a Ga vacancy decorated with 3 H near the a-Al<sub>2</sub>O<sub>3</sub>/a-InGa<sub>3</sub>Zn<sub>2</sub>O<sub>8</sub> heterointerface (2.2 Å from interface 1 on the amorphous InGa<sub>3</sub>Zn<sub>2</sub>O<sub>8</sub> side) was studied in r²SCAN (remark: one site in one model; one charge is only metastable; the glass itself may hold the carrier; includes a wider rearrangement of the stack; the same calculation in HSE06 missed its lab check), where its thermodynamic charge-state transition energy (+1/0) measured from the valence band top of amorphous InGa<sub>3</sub>Zn<sub>2</sub>O<sub>8</sub> equals -0.48 eV.